DFT results

crystal  symmetry  system  method  result
IrGe₄(001)  Ccce  11.4 Å thick  vdW-DF3-opt1  density of states within about 0.2 eV of the Fermi energy 0.451 states/eV per atom
AuPt₃Sr₂Ge₄  P4̄m2  Ag(Au) defect, substitution level 1/4  HISS  density of states within about 0.4 eV of the Fermi energy 0.325 states/eV per atom
SnPd₆La₂  P3̄m1  -  PET-OMAD-S (machine-learned potential)  V/N 19.5 Å³ per atom
SbS2  -  sheet  r2SCAN+D4  valence band maximum below the vacuum level 4.99 eV